## Mo4SSe7 (Pm), +3% biaxial strain in the (001) plane
PBE+D3(BJ) results
harmonic average of the effective mass of holes over crystal directions: 0.739 m₀

## orthorhombic Pb$_2$ZrSiO$_6$ (Amm2)
PBE results
harmonic average of the effective mass of holes over crystal directions: 0.522 m₀

## GaSe (gallium monoselenide), isolated sheet
r2SCAN+D3(BJ) results
remark: doubtful
harmonic average of the effective mass of holes over crystal directions: 3.052 m₀

## triclinic In$_2$GaAl$_3$P$_2$N$_4$ (P1), +3.6% biaxial strain in the (001) plane, other dimensions held
PBE results
remark: doubtful
harmonic average of the effective mass of holes over crystal directions: 0.313 m₀

## GaB2N2P (Amm2), on the lattice of AlB2N2P
mBJ results
harmonic average of the effective mass of holes over crystal directions: 0.796 m₀

## ScGe2SbS5 (P3m1)
GLLB-SC results
harmonic average of the effective mass of holes over crystal directions: 0.671 m₀

## CdZn3Se2Te2 (Pm), at 1 GPa
r2SCAN+D4 results
remark: doubtful
harmonic average of the effective mass of holes over crystal directions: 0.475 m₀

## α-quartz silicon(IV) oxide (P3$_2$21), +1.2% biaxial strain in the (0001) plane
PBE results
remark: doubtful
harmonic average of the effective mass of holes over crystal directions: 3.309 m₀

## demicheleite-(Br) (bismuth thiobromide) (Pnma)
r2SCAN+D4 results
harmonic average of the effective mass of holes over crystal directions: 0.936 m₀

## tetragonal KLaTi$_2$O$_6$ (I-42m)
BLYP results
remark: doubtful
harmonic average of the effective mass of holes over crystal directions: 1.369 m₀

## chalcopyrite-type zinc germanium diphosphide, +1.5% uniaxial strain along [001]
PBEsol results
harmonic average of the effective mass of holes over crystal directions: 0.187 m₀
strain-induced change in total energy: 1.254 meV per atom
stress along the uniaxial loading direction (positive for tension): 1.410 GPa
measured: unstrained ZnGeP2 (chalcopyrite, I-42d): hole mass = 0.5 m_e

## InS (indium(II) sulfide), isolated sheet, -0.75% uniaxial strain in its plane, at right angles to a shortest lattice vector
LDA results
remark: doubtful
harmonic average of the effective mass of holes over crystal directions: 3.689 m₀

## trigonal ordered Mg$_{0.5}$Cd$_{0.5}$Te (P3m1), +1.5% biaxial strain in the (0001) plane, other dimensions held
PBE+SOC results
harmonic average of the effective mass of holes over crystal directions: 0.233 m₀

## tetragonal BaSrTi$_2$O$_6$ (BST 50/50) (I4mm), -1% uniaxial strain along [100]
PBEsol results
remark: doubtful
harmonic average of the effective mass of holes over crystal directions: 1.120 m₀

## monoclinic Pb$_3$As$_2$O$_8$ (C2)
PBEsol results
remark: doubtful
harmonic average of the effective mass of holes over crystal directions: 2.057 m₀

## wurtzite boron nitride, +1.2% uniaxial strain along [1-100]
revPBE results
harmonic average of the effective mass of holes over crystal directions: 0.696 m₀
strain-induced change in total energy: 2.306 meV per atom
stress along the uniaxial loading direction (positive for tension): 10.38 GPa

## TiSi2O6 (C2), -1% biaxial strain in the (100) plane
PBE results
harmonic average of the effective mass of holes over crystal directions: 2.886 m₀
strain-induced change in total energy: 0.561 meV per atom
⟨σ$_∥$⟩ (tension positive): -0.603 GPa

## rhombohedral ordered AlP$_{0.25}$As$_{0.75}$ (R3m)
PBE results
harmonic average of the effective mass of holes over crystal directions: 0.262 m₀
polycrystalline shear modulus in the Voigt-Reuss-Hill approximation: 41.55 GPa
VRH-averaged elastic modulus E: 104.3 GPa
C$_{11}$: 133.9 GPa
C$_{12}$: 43.49 GPa

## α-caesium tin bromide, at 0.5 GPa
PBE results
harmonic average of the effective mass of holes over crystal directions: 0.056 m₀

## rhombohedral Sc$_2$GeSnO$_6$ (R3)
PBE results
harmonic average of the effective mass of holes over crystal directions: 2.237 m₀

## NaLiMn2O4 (P2), -3% uniaxial strain along [001]
PBE results
harmonic average of the effective mass of holes over crystal directions: 0.952 m₀
maximum spin magnetic moment on a single atom: 3.724 μB

## orthorhombic ordered Ge$_{0.75}$Si$_{0.25}$O$_2$ (Cmmm), +1% biaxial strain in the (100) plane
r2SCAN results
harmonic average of the effective mass of holes over crystal directions: 1.303 m₀
strain-induced change in total energy: 3.557 meV per atom
⟨σ$_∥$⟩ (tension positive): 6.858 GPa

## orthorhombic ZrWO$_5$ (Pmm2), at 20 GPa
PBE results
remark: doubtful
harmonic average of the effective mass of holes over crystal directions: 1.373 m₀

## Al4Sb3As (P-43m)
PBEsol results
harmonic average of the effective mass of holes over crystal directions: 0.176 m₀
polycrystalline shear modulus in the Voigt-Reuss-Hill approximation: 30.76 GPa
VRH-averaged elastic modulus E: 78.30 GPa
C$_{11}$: 85.86 GPa
C$_{12}$: 43.21 GPa

## AgCrO2 (C2/m), -3% biaxial strain in the (100) plane, other dimensions held
PBEsol results
remark: doubtful
harmonic average of the effective mass of holes over crystal directions: 0.947 m₀

## YGaAl2N4 (P3m1)
PW91 results
harmonic average of the effective mass of holes over crystal directions: 0.883 m₀

## monoclinic MgCdW$_2$O$_8$ (P2), +1.2% uniaxial strain along [001]
PBE results
remark: doubtful
harmonic average of the effective mass of holes over crystal directions: 2.331 m₀

## ordered In0.5Ga0.5AlO3 (Cm, #8), +1% biaxial strain parallel to (001), zero out-of-plane strain
PBE results
harmonic average of the effective mass of holes over crystal directions: 5.454 m₀
strain-induced change in total energy: 1.820 meV per atom
⟨σ$_∥$⟩ (tension positive): 2.983 GPa

## orthorhombic ScAlNb$_2$O$_8$ (C222), +2.4% biaxial strain in the (010) plane
PBEsol results
remark: doubtful
harmonic average of the effective mass of holes over crystal directions: 3.404 m₀

## tetragonal Pb$_2$ZrTiO$_6$ (lead zirconate titanate 50/50) (P4mm)
PBE results
harmonic average of the effective mass of holes over crystal directions: 0.529 m₀

## monoclinic Ge$_5$Si$_9$ (Cm), +1.2% shear strain between [001] and [010]
GFN1-xTB (tight binding) results
harmonic average of the effective mass of holes over crystal directions: 0.257 m₀
strain-induced change in total energy: 0.504 meV per atom
shear stress: 0.584 GPa

## orthorhombic Al$_3$B$_5$N$_8$ (Imm2), at 1.5 GPa
r2SCAN results
remark: doubtful
harmonic average of the effective mass of holes over crystal directions: 1.496 m₀